DFT results

- WO₂ (tungsten dioxide), two-dimensional crystal: r2SCAN electron affinity 5.04 eV
- HfSe₂ (hafnium diselenide), two-dimensional crystal: RPBE electron affinity 4.92 eV
- ordered GaTe₀.₅Se₀.₅, two-dimensional crystal: PBEsol (remark: doubtful) electron affinity 4.17 eV
- GeTe (germanium monotelluride), two-dimensional crystal: LAK electron affinity 3.32 eV